First-principles data

(100) strontium gallium tantalate surface [I4/m, no. 87]; r2SCAN; γ<sub>surf</sub>: 1.43 J m⁻²
(11-20) Ru<sub>3</sub>Nb<sub>2</sub>Ge<sub>2</sub> surface [R3m, no. 160]; r2SCAN; γ<sub>surf</sub>: 2.22 J m⁻²